Within r²SCAN, Nb6Si5 (Ibam) is found to have a minimum anti-site pair energy of 3.40 eV.

SnZnAg2Te3S (Cm) was studied in r²SCAN+rVV10, where its calculated density equals 5.82 g/cm3, its decomposition energy (negative if stable) equals 100 meV/atom, its cohesive energy equals 3.02 eV per atom and its Fermi-level density of states equals 0.01 per eV per atom.

Within r²SCAN, quasi-harmonic to first order, IrFe3Sc2 (R-3m) is found to have an average linear CTE at 300 K (r2SCAN) of 8.3 ppm/°C, a mean linear CTE (300–1000 K, r2SCAN) of 8.7 ppm/°C, an average Grüneisen parameter at 300 K (r2SCAN) of 1.40 and an α_V B_T (300 K, r²SCAN) of 3.53 MPa/K.

Cu3(AsO4)2 (P-1) was studied in HSE, where its magnetic moment equals 0.0 Bohr magnetons per atom.

Within r²SCAN, Sn2Zn3Pt2 (P6_3/mmc) is found to have an average volume per atom of 18 Å3/atom.

Co3Fe4 (R-3m) was studied in r²SCAN, where its shear modulus G equals 107 GPa and its modulus of elasticity in tension equals 273 GPa.

Ag5PtCa6 (Cmmm) was studied in r²SCAN, where its formation energy equals -0.4 eV per atom.

A (100)-oriented surface of antiperovskite InTi3N was studied in PET-MAD, on structures that it relaxed and DFT didn't (remark: on the Ti2N side of (100), with the saddle 0.40 eV below the gas), where its MLIP activation barrier E_a for H2O dissociation from the gas phase at MLIP-optimized geometries equals 0.00 eV.

V7Ba8O22 (C2/m) was studied in r²SCAN+U+rVV10, where its shear modulus G equals 47 GPa and its modulus of elasticity in tension equals 122 GPa.

Within a hydrogen-like model (on r²SCAN's band mass), Ta on the Sn site (Ta_Sn) in tetragonal rutile tin(IV) oxide (remark: a hydrogen-like estimate) is found to have a HSE06 donor charge transition level below the conduction band minimum of 0.02 eV and a HSE06 trap depth of the deepest defect level, relative to the nearest band edge of 0.02 eV.

Within r²SCAN+rVV10, a (11-21)-oriented surface of zinc(II) sulfide (P6_3mc) is found to have a surface energy per unit area of 0.7 J m⁻².

Within r²SCAN, HfTaAs (Pnma) is found to have a shear modulus G of 93 GPa and a modulus of elasticity in tension of 239 GPa.

Within r²SCAN, Cu4NdSi2 (Cmmm) is found to have a minimum anti-site pair energy of 0.68 eV.

Within r²SCAN, Co3ZnGa4 (Pmmm) is found to have an average volume per atom of 13 Å3/atom.

Within r²SCAN, against HSE06's band edges, Si on P's site in epsilon-VO(PO4) (Cc) is found to have an ionization energy of the deepest defect level, measured from the nearer band edge of 0.84 eV and an acceptor transition level of the dopant relative to the valence-band maximum of 0.84 eV.

Within r²SCAN, HfAu3 (Pmmn) is found to have a formation energy of -0.5 eV per atom.

Within r²SCAN, K2Sb4O11 (C2/m) is found to have an average volume per atom of 16 Å3/atom.

Within r²SCAN, a (211)-oriented surface of Cu9SrSi4 (I4/mcm) is found to have a surface energy per unit area of 1.5 J m⁻².

Pd13S2 (P-1) was studied in r²SCAN+rVV10, where its average volume per atom equals 15 Å3/atom.

Within r²SCAN, ZnPtTb2 (P2_1/m) is found to have a calculated density of 10.63 g/cm3, a decomposition energy (negative if stable) of 0 meV/atom and a Fermi-level density of states of 0.69 per eV per atom.

Within r²SCAN+rVV10, the (111) surface of Nb6FeRh (Pm-3) is found to have a surface energy per unit area of 2.9 J m⁻².

Within r²SCAN, an interstitial Se atom (Se_i) in Pd7B3 (P6_3mc) (remark: with one B atom pushed out of its site) is found to have a relaxation volume of one Se interstitial of 25.7 Å³.

A (-121)-oriented surface of Nb5Ta2Ti4 (P-1) was studied in r²SCAN, where its E_vac − E_F equals 4.4 eV.

A (021)-oriented surface of Ag8Hg3Ge4MoO16 (C2) was studied in r²SCAN (remark: perhaps lowered by a distortion), where its surface energy per unit area equals 0.3 J m⁻².

Within r²SCAN, Ag3AsSe4 (Pmn2_1) is found to have a formation energy of -0.1 eV per atom.

A (110)-oriented surface of B2 InRh was studied in r²SCAN, where its surface energy per unit area equals 1.2 J m⁻².

A neutral missing Ag atom (V_Ag) in InZn2AgTe4 (I-42m) was studied in r²SCAN+rVV10 with the RPA's correction, where its silver vacancy energy E_vac with the random-phase approximation (RPA) correction equals 0.82 eV.

Within GGA-PBEsol, a (111)-oriented surface of A15 V3As is found to have an E_vac − E_F of 4.0 eV.

Interstitial Al in Al4Si (I4/m) was studied in r²SCAN (remark: with one Si atom pushed out of its site), where its single-Al insertion potential equals -0.52 V and its relaxation volume of one Al interstitial equals 33.5 Å³.

Within HSE, V16YLu15O64 (I-4m2) is found to have a theoretical band gap including spin-orbit coupling of 4.48 eV.

Within HSE06, as a correction to r²SCAN+rVV10, a (101)-oriented surface of AlCu2BSe4 (I-4) is found to have a HSE06 depth of the valence band maximum below the vacuum level of 5.75 eV and a depth of the HSE06 conduction band minimum below the vacuum level of 3.12 eV.

tsumoite (bismuth monotelluride) was studied in r²SCAN+D4, where its elongation ratio of the Wulff shape equals 1, its degree of flatness of the equilibrium particle shape equals 3.27, its proportion of the equilibrium particle surface occupied by the dominant facet type equals 60 %, its weighted surface energy of the Wulff shape equals 0.25 J m⁻², its E_f of a 5 nm nanoparticle equals -0.135 eV per atom and its particle sphericity from the Wulff construction equals 0.73.